DFT results

With DFT (PBEsol), we obtain for monoclinic YGaCu2Te4 (P2/m, monoclinic) a ΔE_f of -0.4 eV atom⁻¹.